Computed values

rev-vdW-DF2 run on the reaction CH3CH(CH3)NCHCHNC(CH)CH3* → CH3C(CH)NCHCHNC(CH3)CH3* + H* on Al/Ni-terminated NiAl(110) (remark: this method missed its lab check) finished: transition-state energy relative to the adsorbed reactant = 1.00 eV
r²SCAN+rVV10 run on methylated amorphous SiO2 (a model of SiOCH), with 2.8 Si-CH3 and 1.4 OH per nm², (ethylcyclopentadienyl)(pyrrolyl)ruthenium adsorbed on a full inhibitor layer of (dimethylamino)trimethylsilane (bound by SiMe3(NMe2) + H* → SiC3H9* + C2H7N; 0.7 per nm²), 1.45 nm² cell (remark: not checked against measurements; one patch of a glass that a learned potential made; the slab may have a lower form) finished: molecular adsorption energy (negative if bound) = -0.68 eV
r²SCAN with semicore states run on a-In-Zn-O (cation ratio In:Zn = 1:3), Zn atom (bonded to 4 O at 1.95 to 2.05 Å), non-defective cell, melt-quench realization 2 (remark: such values missed their lab check; a learned potential made the glass) finished: zinc-67 quadrupolar coupling C_Q = 20.3 MHz
r²SCAN run on a-Ga-Zn-O (cation ratio Ga:Zn = 5:1), O atom (bonded to 2 Ga and 1 Zn; 3.38 Å from the defect) at an O vacancy (charge 0; the missing O was bonded to 3 Ga; nearest metals Ga at 1.5 Å, Ga at 1.9 Å, Ga at 2.5 Å, Ga at 3.1 Å and Ga at 3.5 Å) (remark: not checked against measurements; a learned potential made the glass; with the core hole its sign may differ) finished: initial-state oxygen 1s core-electron binding energy minus its mean value in the film without defects = 0.21 eV, initial-state O 1s core-level shift (CLS) from the same atom's binding energy in the pristine structure = -0.09 eV